DFT results

Compound & Space group & Functional & Density [g/cm³] & Energy above competing phases [meV/atom] & Cohesive energy [eV/atom] \\
\hline
Mg3SnO2(PO4)2 & P21/c & r2SCAN+rVV10 & 3.74 & 55 & 5.45 \\